Computed values

Ir(C2H4)2_ads on iridium (111)
functional: RPBE//rev-vdW-DF2
remark: the same calculation in rev-vdW-DF2 missed its lab check
ΔEf (vs. Ir(s), CH4(g), H2(g)): 4.62 eV

CH3NC(CH3)O_ads on ruthenium (10-11)
functional: r2SCAN+rVV10//rev-vdW-DF2
remark: the same calculation in rev-vdW-DF2 missed its lab check
formation energy with CH4(g), NH3(g), H2O(g) and H2(g) as reference species: 1.62 eV

CH adsorbed on Rh(111) precovered with 4.0 CHC per nm², 1.01 nm² cell
functional: RPBE//rev-vdW-DF2
remark: the same calculation in rev-vdW-DF2 missed its lab check on clean surfaces; the surface itself rearranges
formation energy (reference species: CH4(g), H2(g)): 1.00 eV
coverage-induced change in adsorption energy from the clean surface (positive if weaker): -0.02 eV

Cl interstitial in low-density amorphous InGaZnO4 (5.53 g/cm³), site where it relaxes to chloride at q = -1, with Cl–Zn bonds of 2.28 and 2.63 Å, Fermi level at the CBM, referenced to ½Cl2
functional: r2SCAN
remark: a learned potential made the glass; not checked against measurements; one site in one model
ΔEf (charge -1): -0.92 eV